formula & symmetry & case & theory & remark & result & experiment \\
\hline
AlCuBPN$_{4}$ & No. 82 & - & DD-r²SCANH with spin-orbit coupling & - & theoretical band gap 4.02 eV & - \\
ScNi2 & Fd-3m & (111) surface, no spin & r2SCAN & - & specific surface energy 2.10 J m⁻² & - \\
GaNaSiO$_{4}$ & No. 146 & - & r2SCAN & - & B$_{0}$ 72 GPa & - \\
(20-1) monoclinic GdIn6GaSe20 surface & P21, no. 4 & - & r²SCAN+rVV10 & - & specific surface energy 0.14 J m⁻² & - \\
Zn$_{15}$Mg$_{11}$CuLiTe$_{27}$ & No. 160 & - & r2SCAN & - & volume per atom 30.0 Å3/atom & - \\
Ti$_{2}$La$_{2}$O$_{7}$ & No. 36 & - & HSE06 & - & E$_{f}$ -3.48 eV/atom & - \\
CuF$_{3}$ & No. 227 & - & r2SCAN & - & volume per atom 15.4 Å3/atom & - \\
AlLi$_{3}$GeSe$_{5}$ & No. 33 & - & HSE06 & - & theoretical band gap 2.86 eV & - \\
Rb3Hg2F7 & Cmcm & - & r²SCAN+rVV10 & - & mass per unit volume 5.73 g/cc; energy relative to competing phases 3 meV atom⁻¹; cohesive energy per atom 3.18 eV/atom & - \\
monoclinic CoGe & No. 12 & - & r2SCAN & - & volume per atom 13.0 Å3/atom & - \\
Na7AsS2 & I4/mmm & - & HSE06+D3 & - & E$_{f}$ -0.96 eV/atom & - \\
Hg$_{2}$Ag$_{2}$SiSe$_{3}$S$_{2}$ & No. 5 & - & G0W0 with spin-orbit coupling & - & theoretical band gap 1.21 eV & - \\
beta-V2O5 & P21/m & - & a fit to the RPA's screening (on r²SCAN's bands) & - & inverse screening length 1.37 Å⁻¹ & - \\
Sb$_{2}$O$_{5}$ & No. 56 & - & HSE06 & - & theoretical band gap 2.71 eV & Sb2O5 (phase not stated): band gap 3.0 eV (anodic passive film on the metal) \\
InMnO$_{4}$F$_{2}$ & No. 67 & (001) surface & r²SCAN+rVV10 & the crystal distorts in a learned potential & semilocal ionisation potential IP = E$_{vac}$ − E$_{V}$ 9.02 eV; semilocal EA 6.85 eV & - \\
Cd$_{2}$Ca$_{3}$As$_{2}$Se$_{2}$ & No. 58 & - & HSE06 & - & theoretical band gap 1.48 eV & - \\